Computed values

## second intermediate in the aqueous oxidation of the Si-Si bond of Si(OH)-Si at a corner of a ten-atom cage cut from silicon and capped with H, as on a (111) face (a cluster model of silicon) by H2O2 with NH3, 3 further explicit waters, etchant at 1 mol/L, its parts already together, multistep oxidation; at this point: with the bond broken and a new group on the center
ωB97M-V/SMD//B3LYP-D4 results
Si-Si Wiberg bond order (bond to the leaving group): 0.11
intrinsic atomic orbital charge on the central Si: 1.01 e
intrinsic atomic orbital charge on the leaving Si: -0.28 e

## conversion of adsorbed 1,3-cyclohexadiene into cyclo[CH<sub>2</sub>CHCHCHCHCH]* and H* on Rh(111) precovered with 7.9 CO/nm², 1.01 nm² cell, chd: 1,3-cyclohexadiene
RPBE//rev-vdW-DF2 results
reverse activation barrier from the separately adsorbed products: 0.46 eV

## amorphous indium gallium zinc oxide with an atomic ratio of In:Ga:Zn = 4:1:1, Zn atom (bonded to 4 O; 3.93 Å from the defect) at an O vacancy holding two H (charge 0; as two H on metals; the missing O was bonded to 3 In; nearest metals In at 2.1 Å, In at 2.2 Å, In at 2.2 Å, In at 3.0 Å and In at 3.4 Å)
HSE06 on r²SCAN geometries results
remark: such values missed their lab check; a learned potential made the glass
quadrupole coupling C_Q of ⁶⁷Zn: -19.1 MHz

## a parallel bilayer of MgCl2 sliding from AbC AbC to AbC BcA stacking, sites lettered from the bottom, anions in capitals
r²SCAN+rVV10 results
remark: not checked against measurements
interlayer binding energy (in AbC BcA stacking): 10.95 meV/Å²
sliding barrier (out of AbC BcA stacking): 9.81 meV per unit cell
sliding barrier per area (out of AbC BcA stacking): 0.868 meV/Å²
sliding barrier (out of AbC AbC stacking): 9.54 meV per unit cell
peak interlayer shear stress (out of AbC BcA stacking): 208 MPa

## diffusion of the pair of substitutional C and a vacancy on Si sites along the (113) twin boundary in C54 TiSi2, with a the shortest axis and c the longest
r2SCAN results
remark: not checked against measurements; may depend on the cell's width
segregation energy from the same defect in bulk TiSi2 (negative if bound): -2.58 eV

## wurtzite GaN co-doped with Mg (16.7% of cation sites) and Ti (16.7% of cation sites), (0001) film at 0% biaxial strain, one quasi-random Ga32Mg8Ti8N48 cell, lowest unconstrained path found for polarization reversal in 48 formula units
r²SCAN+rVV10 results
remark: not checked against measurements
switching barrier: 95.2 meV per formula unit

## cubic CdS (space group F-43m, no. 216), substitutional manganese on the cadmium site
r2SCAN results
distance from the Mn atom to its nearest neighbour, S (charge 0): 2.44 Å
displacement of the Mn atom from the lattice site (charge 0): 0.02 Å

## single Si adatom on the Nb(110) surface
r²SCAN+rVV10 results
distance to the nearest Nb atom (at the easiest hop's saddle): 2.47 Å
height above the clean surface's outermost atom (at the easiest hop's saddle): 1.78 Å
Bader charge (at the easiest hop's saddle): -0.71 e
magnitude of its Hirshfeld spin moment (at the easiest hop's saddle): 0.00 μB

## alpha-quartz SiO<sub>2</sub> (space group P3<sub>2</sub>21, no. 154), pair made of substitutional gallium on the silicon site and substitutional carbon on the oxygen site, in its lowest form at each charge
r2SCAN results
remark: the pair may not be bound; the supercell may bias an open shell's anisotropy; depends on the cell's size; not checked against measurements
slope of the formation energy with tensile biaxial strain in the (001) plane (charge -2, Fermi level at the valence band top): -55 meV/%
slope of the formation energy with tensile strain under uniaxial stress along [100] (charge -2, Fermi level at the valence band top, minimum over orientations): -93 meV/%
slope of the formation energy with tensile strain under uniaxial stress along [100] (charge -2, Fermi level at the valence band top, maximum over orientations): 45 meV/%

## Si DB backed by three C atoms near the 4H-SiC(1-100)/SiO<sub>2</sub> interface, 0.2 Å into the 4H-SiC from interface 1, total charge 0, reaction: Si• + H2O → Si-OH + H
r2SCAN results
remark: one path at one site in one model; the products have a lower arrangement; not checked against measurements
reverse barrier: 0.64 eV
reaction energy (final less initial state): 0.43 eV

## indium gallium oxide (amorphous, 3 In per 1 Ga), In atom (bonded to 6 O; to 7 O without the defect; 2.60 Å from the defect) at interstitial H (charge -1; as a hydroxyl; nearest metals In at 2.5 Å, In at 2.5 Å, In at 2.6 Å, In at 2.8 Å and In at 3.2 Å)
r2SCAN results
remark: such values missed their lab check, which had only other elements; a learned potential made the glass; metals trap two of the electrons, and in HSE06 such forms are almost never as stable as charge +1; includes a lasting rearrangement of the glass
quadrupole coupling C_Q of ¹¹⁵In: 150 MHz
field-gradient asymmetry η: 0.76

## polar orthorhombic (Pca21) ZrO<sub>2</sub> with Ba on 6.25% of the cation sites and Nb on 12.5% of the cation sites, stress-free, one quasi-random Zr26Nb4Ba2O64 cell, lowest unconstrained path found for polarization reversal in 32 formula units
r²SCAN+rVV10 results
volume per cation site (at the transition state): 34.76 Å³
calculated band gap (at the transition state): 2.99 eV

## Cl loss from MoCl<sub>4</sub>* to give MoCl<sub>3</sub>* and Cl* on the Si-terminated (110) facet of Mo<sub>3</sub>Si already carrying 5.9 I adatoms per nm², 1.35 nm² cell
harmonic transition-state theory on RPBE//rev-vdW-DF2 results
remark: may be too fast, as any rise to the separated fragments isn't counted; the reactant is unbound in this method, so this means little
log10 of the forward rate constant in s⁻¹ (200 °C): -4.7
log10 of the forward rate constant in s⁻¹ (300 °C): -1.9
log10 of the forward rate constant in s⁻¹ (400 °C): 0.1

## monoclinic HfO2 (space group P21/c), Lu on Hf's site next to S on O's site, charge 0, spin 1/2, on the O site with 3 Hf at a mean 2.08 Å, about C1 symmetry, nucleus: O with 3 Hf at 2.08 to 2.15 Å, 2.57 Å from the atom with the most spin
HSE06 results
remark: this charge is never the stable one
isotropic ¹⁷O hyperfine coupling a: -7.13 MHz
axial ¹⁷O hyperfine coupling b (A∥ = a + 2b): -4.99 MHz
quadrupole coupling eQVzz/h of ¹⁷O: -1.39 MHz
field-gradient asymmetry η: 0.89
net spin on the atom (in its Voronoi cell): 0.029 electrons
net s spin on the atom (in its PAW sphere): 0.001 electrons

## gaseous TaO(OH)2, name: dihydroxooxotantalum
binary-encounter-Bethe (BEB) theory on G0W0 levels//ωB97X-D3(BJ) results
remark: not checked against measurements
peak total electron-impact ionization cross section: 10.5 Å²
electron energy at the peak of the ionization cross section: 86 eV

## InGaZnO4 (space group P2/m), Sn on Ga's site next to a vacancy of Ga, with its cations ordered, net spin 1 μB at charge +1 and 2 μB at charge 0, in a metastable form at charge +1
DD-r²SCAN results
remark: may be a broken-symmetry spin state; one charge is never the lowest (negative U); the spin is unsure
transition level above valence band (+1/0): 1.33 eV
transition level below conduction band (+1/0): 2.75 eV

## gas-phase ligand exchange NbCp(CO)4 + AlCl3 → NbCl(CO)4 + AlCpCl2
transition-state theory with Eckart tunneling on PBE0-D3(BJ)//ωB97X-D3(BJ) results
remark: not checked against measurements; in ωB97M-V at 300 °C it's limited by the products' separation, so only an upper bound; one step's saddle wasn't found in DFT
log10 of the rate constant in cm³ molecule⁻¹ s⁻¹ (100 °C, high-pressure limit): -29.2
log10 of the rate constant in cm³ molecule⁻¹ s⁻¹ (200 °C, high-pressure limit): -24.8
log10 of the rate constant in cm³ molecule⁻¹ s⁻¹ (300 °C, high-pressure limit): -22.0
log10 of the rate constant in cm³ molecule⁻¹ s⁻¹ (400 °C, high-pressure limit): -20.1

## adsorbate-free β-Si<sub>3</sub>N<sub>4</sub>(0001) surface, band of the antisymmetric C-H stretch of CH3 bonded to Si (the higher in wavenumber of 2 such; 2 modes per cell) at the reacting site after the step SiMe3(NMe2) → SiMe3* + NMe2*, 1.5 nm² cell
PBEsol results
remark: such values missed their lab check in r2SCAN+rVV10; the product may have lower forms
harmonic wavenumber (intensity-weighted mean): 3103 cm-1

## polar orthorhombic (Pca21) HfO2 with La on 6.25% of the cation sites and compensating vacancies on 1.56% of the O sites, (001) film at +1% biaxial strain, one quasi-random Hf30La2O63 cell, uniform polarization reversal with oxygen crossing the cation planes, through Pbcm
HSE06 on r²SCAN+rVV10 geometries results
calculated band gap (at the transition state): 4.94 eV

## gas-phase dissociation YH(NEtMe)2⁺ (rearranged) → Y(NEtMe)2⁺ (rearranged) + H
ωB97M-V//ωB97X-D3(BJ) results
remark: not checked against measurements
dissociation energy at 0 K: 0.97 eV

## amorphous indium gallium zinc oxide with an atomic ratio of In:Ga:Zn = 2:1:3, O atom (bonded to 2 In, 1 Ga and 1 Zn; 3.99 Å from the defect) at an O vacancy holding one H (charge +1; as H on metal; the missing O was bonded to 3 In; nearest metals In at 2.1 Å, In at 2.2 Å, In at 2.6 Å, Ga at 2.7 Å and Ga at 3.2 Å)
LAK on r²SCAN geometries results
remark: such values missed their lab check; a learned potential made the glass; the sign means little, as η is near 1
quadrupole coupling C_Q of ¹⁷O: 1.66 MHz

## (111)-oriented bixbyite In<sub>2</sub>O<sub>3</sub> with a bare surface, F atom (bonded to Mo; one of 4 alike) of intact adsorbed MoF6, coverage 0.56 per nm²
r²SCAN ΔSCF on r²SCAN+rVV10 geometries results
remark: its lab check passed, but had no case like this; partly dissociated, with a bond stretched by over 18%; at best metastable, as a reacted form is lower; a bond of the surface opens
core-level F 1s binding energy (from the vacuum level of the adsorbate-free surface, calibrated to one measured line): 689.50 eV

## an O vacancy with added NH near the interface of amorphous SiO2 on amorphous InGaZnO4, 2.2 Å into the amorphous InGaZnO4 from interface 1
HISS results
remark: one site in one model; a metastable level in HSE06; the same calculation in HSE06 missed its lab check
transition level above valence band of amorphous InGaZnO4 (+1/0): 1.21 eV

## gallium zinc oxide (amorphous, 1 Ga per 5 Zn), 10 non-hydroxyl O atoms (those within 4 Å of the defect) at interstitial H (charge +1; as a hydroxyl; nearest metals Zn at 2.4 Å, Zn at 2.5 Å, Zn at 2.5 Å, Zn at 2.6 Å and Zn at 2.6 Å)
r2SCAN results
remark: not checked against measurements; a learned potential made the glass; without the cell's charged background, about 0.2 eV higher per unit of positive charge
mean initial-state O 1s binding-energy shift (relative to the same atoms without the defect): 0.05 eV